DFT results

Compound, Symmetry, Case, Functional, Heat of solution of Ga on Ti's site [eV], Heat of solution of Ga on Ti's site at saturation [eV], Change of volume by one atom of Ga on Ti's site [Å³]
tetragonal Ti5CN4, I4/m, dilute solid solution of gallium, DFT-r2SCAN, 2.26, 2.26, 0.6